ordered Ta0.375Nb0.625 (R32, rhombohedral) / r2SCAN / density ρ 11.27 g/cc / mean NN distance 2.710 angstrom / unit-cell parameter a 7.554 angstrom / unit cell dimension c 9.007 angstrom / mean first-shell distance ⟨R⟩ for the Nb site 3.040 angstrom